Simulation summary

r²SCAN predicts that the Cr_Ce defect in ceria (cerium(IV) oxide) has a distance from the Cr atom to its nearest neighbour, O (charge +2) of 1.67 Å, a displacement of the Cr atom from the lattice site (charge +2) of 0.00 Å, a distance from the Cr atom to its nearest neighbour, O (charge 0) of 1.78 Å and a displacement of the Cr atom from the lattice site (charge 0) of 0.69 Å.